Calculated properties

When polar orthorhombic HfO₂ (space group Pca2_1) with 6.25% of the cations replaced by La and 6.25% by V (zero stress, one Hf₂₈La₂V₂O₆₄ special quasirandom structure (SQS)) is calculated with DFT (r2SCAN) (remark: not checked against measurements; uncertain, as one strain is very soft), the VRH bulk modulus is 182 GPa and the Hill-averaged shear modulus is 78 GPa.
We ran hybrid DFT (HSE06) on the polar orthorhombic Pca2_1 phase of ZrO₂ with 12.5% of its cations replaced by Al clustered on neighbouring sites and 3.12% of its O sites vacant for charge compensation (no applied stress or strain, modeled with a Zr₂₈Al₄O₆₂ cell) (remark: not checked against measurements; uncertain, as one strain is very soft) and found that its VRH bulk modulus is 162 GPa and its Hill-averaged shear modulus is 72 GPa.
When m-phase ZrO₂ (P21/c) containing strontium at 3.12% and niobium at 6.25% of all cations (zero stress, one Zr₂₉Nb₂SrO₆₄ special quasirandom structure (SQS)) is calculated with r²SCAN+rVV10 (remark: not checked against measurements), the VRH bulk modulus is 161 GPa and the Hill-averaged shear modulus is 91 GPa.
We ran DFT (r2SCAN) on polar orthorhombic Hf₀.₅Zr₀.₅O₂ (space group Pca2_1) with 12.5% of the cations replaced by Al and 6.25% by Mo (zero stress, one Hf₁₃Zr₁₃Al₄Mo₂O₆₄ special quasirandom structure (SQS)) (remark: not checked against measurements; uncertain, as one strain is very soft) and found that its VRH bulk modulus is 125 GPa and its Hill-averaged shear modulus is 63 GPa.
We ran r²SCAN+rVV10 on monoclinic (P21/c) HfO2 with La on 6.25% of the cation sites and compensating vacancies on 1.56% of the O sites, with the dopants filling adjacent cation planes in turn, normal to the polar phase's c axis (stress-free, Hf30La2O63 cell) (remark: not checked against measurements) and found that its VRH bulk modulus is 168 GPa and its Hill-averaged shear modulus is 94 GPa.
When polar orthorhombic (Pca21) Hf₀.₂₅Zr₀.₇₅O₂ with Al on 6.25% of the cation sites and compensating vacancies on 1.56% of the O sites (zero stress, one Zr₂₃Hf₇Al₂O₆₃ special quasirandom structure (SQS)) is calculated with DFT-PBEsol (remark: not checked against measurements), the VRH bulk modulus is 190 GPa and the Hill-averaged shear modulus is 81 GPa.
When polar orthorhombic (Pca21) Hf0.25Zr0.75O2 with Ca on 6.25% of the cation sites and compensating vacancies on 3.12% of the O sites (stress-free, one quasi-random Zr23Hf7Ca2O62 cell) is calculated with r²SCAN+rVV10 (remark: not checked against measurements), the VRH bulk modulus is 205 GPa and the Hill-averaged shear modulus is 97 GPa.
When polar o-ZrO₂ co-doped with cation-site V (6.25%) and anion-site N (3.12%) (zero stress, one Zr₃₀V₂O₆₂N₂ special quasirandom structure (SQS)) is calculated with DFT (LDA) (remark: not checked against measurements), the VRH bulk modulus is 173 GPa and the Hill-averaged shear modulus is 94 GPa.
When Pca2_1 Hf₀.₅Zr₀.₅O₂:Ca with 3.12% Ca on the cation sublattice and 1.56% compensating plus 1.56% uncompensated V_O on the O sublattice (zero stress, one Zr₁₆Hf₁₅CaO₆₂ special quasirandom structure (SQS)) is calculated with r²SCAN+rVV10 (remark: not checked against measurements), the VRH bulk modulus is 216 GPa and the Hill-averaged shear modulus is 105 GPa.
When polar o-Hf₀.₅Zr₀.₅O₂ co-doped with cation-site La (6.25%) and anion-site Cl (3.12%) (zero stress, one Hf₁₅Zr₁₅La₂O₆₂Cl₂ special quasirandom structure (SQS)) is calculated with DFT (LDA) (remark: not checked against measurements), the VRH bulk modulus is 207 GPa and the Hill-averaged shear modulus is 102 GPa.
When polar orthorhombic (Pca21) Hf0.5Zr0.5O2 with Ge on 6.25% of the cation sites and Ce on 6.25% of the cation sites (stress-free, one quasi-random Hf14Zr14Ge2Ce2O64 cell) is calculated with DFT-PBEsol (remark: not checked against measurements; uncertain, as one strain is very soft), the VRH bulk modulus is 190 GPa and the Hill-averaged shear modulus is 87 GPa.
We ran r²SCAN+rVV10 on polar orthorhombic (Pca21) HfO₂ with Na on 6.25% of the cation sites and compensating vacancies on 4.69% of the O sites (zero stress, one Hf₃₀Na₂O₆₁ special quasirandom structure (SQS)) (remark: not checked against measurements) and found that its VRH bulk modulus is 201 GPa and its Hill-averaged shear modulus is 91 GPa.
We ran r²SCAN+rVV10 on monoclinic (P21/c) Hf0.25Zr0.75O2 with Ga on 6.25% of the cation sites and compensating vacancies on 1.56% of the O sites (stress-free, one quasi-random Zr23Hf7Ga2O63 cell) (remark: not checked against measurements) and found that its VRH bulk modulus is 178 GPa and its Hill-averaged shear modulus is 86 GPa.
When polar orthorhombic ZrO₂ (space group Pca2_1) with 3.12% of the cations replaced by La and 3.12% by V (zero stress, one Zr₃₀LaVO₆₄ special quasirandom structure (SQS)) is calculated with DFT (LDA) (remark: not checked against measurements), the VRH bulk modulus is 199 GPa and the Hill-averaged shear modulus is 98 GPa.
When Pca2_1 HfO₂:Mg with 3.12% Mg on the cation sublattice and 1.56% compensating plus 3.12% uncompensated V_O on the O sublattice (zero stress, one Hf₃₁MgO₆₁ special quasirandom structure (SQS)) is calculated with DFT (r2SCAN) (remark: not checked against measurements), the VRH bulk modulus is 208 GPa and the Hill-averaged shear modulus is 106 GPa.
When P21/c Hf₀.₇₅Zr₀.₂₅O₂ with 12.5% of the cations replaced by Ga, charge-balanced by O vacancies at 3.12% site concentration (zero stress, one Hf₂₁Zr₇Ga₄O₆₂ special quasirandom structure (SQS)) is calculated with r²SCAN+rVV10 (remark: not checked against measurements), the VRH bulk modulus is 195 GPa and the Hill-averaged shear modulus is 81 GPa.
When magnesium-doped tetragonal ZrO₂ (P42/nmc), 3.12% of cation sites, with O vacancies on 1.56% (compensating) plus 1.56% (uncompensated) of O sites (zero stress, one Zr₃₁MgO₆₂ special quasirandom structure (SQS)) is calculated with r²SCAN+rVV10 (remark: not checked against measurements), the VRH bulk modulus is 188 GPa and the Hill-averaged shear modulus is 70 GPa.
When polar o-Hf₀.₅Zr₀.₅O₂ co-doped with cation-site La (12.5%) and anion-site F (6.25%) (zero stress, one Hf₁₄Zr₁₄La₄O₆₀F₄ special quasirandom structure (SQS)) is calculated with DFT-PBEsol (remark: not checked against measurements), the VRH bulk modulus is 193 GPa and the Hill-averaged shear modulus is 88 GPa.
When polar orthorhombic ZrO₂ (space group Pca2_1) with 6.25% of the cations replaced by Ge and 6.25% by Ti (zero stress, one Zr₂₈Ge₂Ti₂O₆₄ special quasirandom structure (SQS)) is calculated with r²SCAN+rVV10 (remark: not checked against measurements; the polar phase is strongly distorted; uncertain, as one strain is very soft), the VRH bulk modulus is 180 GPa and the Hill-averaged shear modulus is 72 GPa.
When polar orthorhombic (Pca21) HfO2 with Y on 12.5% of the cation sites, Ge on 6.25% of the cation sites and compensating vacancies on 3.12% of the O sites (stress-free, one quasi-random Hf26Y4Ge2O62 cell) is calculated with r²SCAN+rVV10 (remark: not checked against measurements), the VRH bulk modulus is 198 GPa and the Hill-averaged shear modulus is 91 GPa.
When polar o-phase HfO₂ (Pca21, No. 29) with Se at an anion-site fraction of 1.56% (no applied stress or strain, modeled with a Hf₃₂O₆₃Se cell) is calculated with r²SCAN+rVV10 (remark: not checked against measurements), the VRH bulk modulus is 221 GPa and the Hill-averaged shear modulus is 115 GPa.
When m-phase HfO₂ (P21/c) containing calcium at 3.12% and tantalum at 6.25% of all cations (zero stress, one Hf₂₉Ta₂CaO₆₄ special quasirandom structure (SQS)) is calculated with r²SCAN+rVV10 (remark: not checked against measurements), the VRH bulk modulus is 186 GPa and the Hill-averaged shear modulus is 102 GPa.
When polar orthorhombic (Pca21) HfO2 with La on 12.5% of the cation sites and F on 6.25% of the anion sites (stress-free, one quasi-random Hf28La4O60F4 cell) is calculated with DFT (LDA) (remark: not checked against measurements), the VRH bulk modulus is 218 GPa and the Hill-averaged shear modulus is 99 GPa.
When polar orthorhombic (Pca21) ZrO₂ with Na on 6.25% of the cation sites and compensating vacancies on 4.69% of the O sites (zero stress, one Zr₃₀Na₂O₆₁ special quasirandom structure (SQS)) is calculated with hybrid DFT (HSE06) (remark: not checked against measurements), the VRH bulk modulus is 187 GPa and the Hill-averaged shear modulus is 88 GPa.